Computed values

Y4TiO4Se4 [C2/m] was studied in HSE06 with spin–orbit coupling, where its σ/τ (undoped, best-conducting axis, 600 K) equals 0.00036 ×10¹⁸ per Ω m s, its σ/τ (undoped, best-conducting axis, 900 K) equals 0.028 ×10¹⁸ per Ω m s, its σ/τ (no doping, second principal direction, T = 600 K) equals 4.4e-05 ×10¹⁸ per Ω m s, its σ/τ (no doping, second principal direction, T = 900 K) equals 0.0036 ×10¹⁸ per Ω m s, its lowest principal conductivity over scattering time at 600 K without doping equals 1.1e-05 ×10¹⁸ per Ω m s and its lowest principal conductivity over scattering time at 900 K without doping equals 0.00085 ×10¹⁸ per Ω m s.
copper(III) fluoride [R-3c] was studied in DFT-r2SCAN, where its vibrational contribution to the free energy at 50 K equals 58 meV per atom, its vibrational contribution to the free energy at 100 K equals 57 meV per atom, its vibrational contribution to the free energy at 200 K equals 48 meV per atom, its vibrational contribution to the free energy at 298 K equals 30 meV per atom, its vibrational contribution to the free energy at 600 K equals -60 meV per atom and its vibrational contribution to the free energy at 1000 K equals -237 meV per atom.
Within DFT-r2SCAN, CuMg2GaS4 [I-42m] (at 300 K) is found to have a median free path of the heat carriers of 110 nm, a κ-weighted median phonon speed of 2.7 km s⁻¹ and a median relaxation time τ of the heat carriers of 31 ps.
Within r2SCAN with spin–orbit coupling, valence-band holes in ordered Zr0.5Ti0.5O2 [P2/c] is found to have a thermopower at 600 K for a doping level of 1e+18 cm⁻³ of 797 μV K⁻¹, a thermopower at 600 K for a doping level of 1e+19 cm⁻³ of 599 μV K⁻¹, a thermopower at 600 K for a doping level of 1e+20 cm⁻³ of 403 μV K⁻¹ and a thermopower at 600 K for a doping level of 1e+21 cm⁻³ of 222 μV K⁻¹.
cesium hexabromouranate(IV) [Fm-3m] was studied in r2SCAN+U, where its per-axis rms displacement of Cs atoms from equilibrium at 0 K equals 0.059 Å, its per-axis rms displacement of U atoms from equilibrium at 0 K equals 0.038 Å and its per-axis rms displacement of Br atoms from equilibrium at 0 K equals 0.062 Å.
Within r2SCAN with spin–orbit coupling, HgAl2Te4 [I-4] is found to have an undoped Seebeck coefficient at 600 K in the density-of-states scattering model of -603 μV K⁻¹ and an undoped Seebeck coefficient at 900 K in the density-of-states scattering model of -520 μV K⁻¹.
Within r2SCAN+U and HSE06, Mn3TeO8 [P1] (remark: signs depend on the cell's orientation) is found to have a piezoelectric coefficient d21 of -0.5 pC/N, a piezoelectric coefficient d22 of -0.1 pC/N, a piezoelectric coefficient d23 of 0.2 pC/N, a piezoelectric coefficient d24 of -4.3 pC/N, a piezoelectric coefficient d25 of -5.2 pC/N and a piezoelectric coefficient d26 of 0.8 pC/N.
magnesium bromide [P-3m1] was studied in r2SCAN+rVV10, where its per-axis rms displacement of Mg atoms from equilibrium at 0 K equals 0.062 Å and its per-axis rms displacement of Br atoms from equilibrium at 0 K equals 0.048 Å.
Within DFT-r2SCAN, Sr3Y2Ge3O12 [Ia-3d] is found to have a per-axis rms displacement of Sr atoms from equilibrium at 298 K of 0.080 Å, a per-axis rms displacement of Y atoms from equilibrium at 298 K of 0.069 Å, a per-axis rms displacement of Ge atoms from equilibrium at 298 K of 0.064 Å and a per-axis rms displacement of O atoms from equilibrium at 298 K of 0.082 Å.
Electron carriers in NaBrO2·3H2O [P-1] was studied in HSE06 with spin–orbit coupling, where its thermopower at 600 K for a doping level of 1e+18 cm⁻³ equals -706 μV K⁻¹, its thermopower at 600 K for a doping level of 1e+19 cm⁻³ equals -507 μV K⁻¹, its thermopower at 600 K for a doping level of 1e+20 cm⁻³ equals -310 μV K⁻¹ and its thermopower at 600 K for a doping level of 1e+21 cm⁻³ equals -123 μV K⁻¹.
Within DFT-r2SCAN, paracelsian (barium aluminosilicate) is found to have a high-frequency dielectric constant ε∞ of 2.52, an ionic permittivity of 3.91, an optical index n of 1.59, a double refraction of 0.015, a R (below Eg) of 0.051 and an electronic polarizability volume of 15.0 Å³ per formula unit. As measured, it has a refractive index of 1.5824 (paracelsian, at 589 nm). As measured, BaAl2Si2O8 (celsian, C2/c) has a size of the birefringence of 0.01 (at 589 nm).
Within r2SCAN with spin–orbit coupling, valence-band holes in Pb2O(OH)I [C2/m] is found to have a thermopower at 300 K for a doping level of 1e+18 cm⁻³ of 640 μV K⁻¹, a thermopower at 300 K for a doping level of 1e+19 cm⁻³ of 442 μV K⁻¹, a thermopower at 300 K for a doping level of 1e+20 cm⁻³ of 245 μV K⁻¹ and a thermopower at 300 K for a doping level of 1e+21 cm⁻³ of 71 μV K⁻¹.
Within DFT-r2SCAN, gallium tantalate [Pnc2] is found to have a per-axis rms displacement of Ga atoms from equilibrium at 0 K of 0.037 Å, a per-axis rms displacement of Ta atoms from equilibrium at 0 K of 0.027 Å and a per-axis rms displacement of O atoms from equilibrium at 0 K of 0.052 Å.
BiNiSe [P2_13] was studied in PBEsol with spin–orbit coupling, where its EPC constant λ equals 0.32, its percentage of the electron-phonon coupling constant λ from the three lowest branches equals 12 %, its superconducting critical temperature Tc equals 0.00 K, its Tc^aniso equals 0.00 K, its renormalized Sommerfeld coefficient γ0(1 + λep) equals 5.4 mJ/(K² mol of formula units) and its N_↑(EF) + N_↓(EF) equals 0.58 per eV per atom.
Y3Ag4InS8 [R-3m] was studied in r2SCAN+rVV10, where its average phonon frequency of the Ag atoms equals 54 cm⁻¹, its average phonon frequency of the Y atoms equals 136 cm⁻¹, its average phonon frequency of the In atoms equals 105 cm⁻¹ and its average phonon frequency of the S atoms equals 213 cm⁻¹.
Within DFT-r2SCAN, BaS4O13 [C2/c] is found to have a strongest infrared line wavenumber of 1397 cm⁻¹, an IIR of the strongest band of 1218 km/mol, a total integrated IR intensity of 9929 km/mol and a highest polar LO phonon frequency of 1440 cm⁻¹.